Computed values

According to RPBE at r2SCAN's lattice, C on O's site next to interstitial Ga in β-Ga2O3 (space group C2/m) (charge +1, at a 3-fold site of O and a 4-fold site of Ga, C1 but nearly Cs symmetry) has a mean separation of the defect's carbon atom from 2 neighbouring gallium atoms of 1.850 angstrom.